Simulation summary

[WC] hexagonal BiAu2 (P63/mmc), at 0.5 GPa: density of states N(E) averaged over approximately EF ± 0.2 eV = 0.367 states/eV per atom
[r²SCAN] monoclinic ZrCu (Cm), -1.5% biaxial strain in the (010) plane: density of states N(E) averaged over approximately EF ± 0.2 eV = 0.894 states/eV per atom
[r2SCAN+rVV10] CuSe (Pmmn), on the lattice of CuTe: density of states N(E) averaged over approximately EF ± 0.2 eV = 0.632 states/eV per atom, ⟨vF⟩ = 4.295 10⁵ m/s
[GGA-PBE] tetragonal Ni2KPBr (I4mm), at 2 GPa: density of states N(E) averaged over approximately EF ± 0.2 eV = 0.692 states/eV per atom
[GGA-PBEsol] tetragonal GaTi (P4/nmm): density of states N(E) averaged over approximately EF ± 0.2 eV = 0.904 states/eV per atom, ⟨vF⟩ = 2.716 10⁵ m/s
[revPBE+D3(BJ)] trigonal SnHg2BaO5 (P3m1), on the lattice of PbHg2SnO5: density of states N(E) averaged over approximately EF ± 0.2 eV = 0.404 states/eV per atom
[vdW-DF-cx] cubic CoTi (Pm-3m), +1.5% biaxial strain in the (001) plane: density of states N(E) averaged over approximately EF ± 0.2 eV = 1.338 states/eV per atom, ⟨vF⟩ = 3.115 10⁵ m/s, largest atomic spin magnetic moment = 0.000 μB
[WC] L12 Zn3Nb: density of states N(E) averaged over approximately EF ± 0.2 eV = 0.343 states/eV per atom, ⟨vF⟩ = 5.546 10⁵ m/s, isotropic shear modulus μ (Hill approximation) = 80.63 GPa, VRH-averaged elastic modulus E = 202.8 GPa, elastic modulus C11 = 218.0 GPa, elastic modulus C12 = 100.1 GPa
[rev-vdW-DF2] 1T-WSe2 (P-3m1): density of states N(E) averaged over approximately EF ± 0.2 eV = 0.364 states/eV per atom, ⟨vF⟩ = 4.076 10⁵ m/s, isotropic shear modulus μ (Hill approximation) = 29.30 GPa, VRH-averaged elastic modulus E = 73.20 GPa, total energy per atom referenced to the 2H (trigonal prismatic) polymorph = 252.1 meV per atom, isotropic Poisson ratio (VRH) = 0.249; vs observed: WSe2 (P63/mmc): Young's modulus = 258.6 GPa (monolayer)
[LAK] tetragonal MnCoLuSi2 (I-4m2): density of states N(E) averaged over approximately EF ± 0.2 eV = 0.430 states/eV per atom, spin polarization around the Fermi energy = 55.33 %, largest atomic spin magnetic moment = 3.003 μB
[GGA-PBEsol] cubic Cd (Fm-3m): density of states N(E) averaged over approximately EF ± 0.2 eV = 0.357 states/eV per atom
[GGA-PBE] orthorhombic TaCuTe3 (Amm2): density of states N(E) averaged over approximately EF ± 0.2 eV = 0.601 states/eV per atom
[GGA-PBE] rhombohedral In2NSb (R3m): density of states N(E) averaged over approximately EF ± 0.2 eV = 0.346 states/eV per atom, direction-averaged ωp = 3.652 eV, ħω_p,ab = 4.077 eV, ⟨ρλ⟩ (orientational average) = 23.33 10⁻¹⁶ Ω m², ρ0λ within the basal plane = 19.66 10⁻¹⁶ Ω m²
[DFT-LDA] trigonal As3Se2S (P-3m1), at 15 GPa: density of states N(E) averaged over approximately EF ± 0.2 eV = 0.439 states/eV per atom
[GGA-PBE] trigonal PbZrSr2S6 (P-3m1), at 4.5 GPa: density of states N(E) averaged over approximately EF ± 0.2 eV = 0.188 states/eV per atom
[r²SCAN] α-Zr (P63/mmc), -1% uniaxial strain along [11-20]: density of states N(E) averaged over approximately EF ± 0.2 eV = 0.856 states/eV per atom, ⟨vF⟩ = 3.733 10⁵ m/s, energy difference ΔE with respect to the unstrained lattice = 1.030 meV per atom, uniaxial stress (+ tensile, − compressive) = -1.247 GPa